Computed values

The Oᵢ-C_Si associate in beta-trisilicon tetranitride (space group P6₃/m) (most stable geometry for each charge state) was studied in hybrid DFT (HSE06) (remark: not checked against measurements), where its relaxation volume ΔV_rel of the -2 charge state, Fermi energy at the valence band edge equals 3.3 Å3, its relaxation volume for q = -2, E_F at the CBM equals -1.2 Å3, its linear strain dependence of the formation energy under in-plane biaxial tension on (001), defect charge -2, Fermi level pinned at the valence band edge equals -125 meV/%, its minimum ∂E_form/∂ε over orientations, uniaxial tension along [100] with lateral relaxation, charge state -2, Fermi level at E_v equals -94 meV/% and its upper limit over orientations of the formation energy vs. tensile strain slope, uniaxial stress along [100], charge -2, Fermi energy at the valence band edge equals -5 meV/%. elemental silicon (space group Fd3̄m) (uniaxial tension along [100] superimposed on a constant hydrostatic pressure of 4 GPa, other stress components relaxed, stress and strain relative to the hydrostatic state) was studied in HSE06 on r2SCAN geometries (remark: not checked against measurements; a rough estimate, from a coarse k-mesh), where its ideal tensile strength (ITS) estimate at the critical strain from r2SCAN equals 35.3 GPa. F on O's site in amorphous InGaZnO4 (cooled at 270 K/ps) (at an O site originally bonded to Ga at 1.88 Å, In at 2.08 Å, Zn at 2.28 Å, In at 2.36 Å) was studied in DD-PBE0 (remark: a learned potential made the glass; not checked against measurements; one site in one model), where its ΔE for filling V_O with ½F₂ (q = 0 → +1, E_F = E_CBM, negative if favorable) equals -3.47 eV and its ΔE for filling V_O with ½F₂ (q = +2 → +1, E_F = E_CBM, negative if favorable) equals -4.80 eV. Within PBE0-D3(BJ)//ωB97X-D3(BJ), the gas-phase dissociative electron attachment e⁻ + InMe2(NC4H8) → InMe2 + NC4H8⁻ (ligand: pyrrolidino) (remark: not checked against measurements) is found to have a thermochemical threshold at 0 K of 2.06 eV.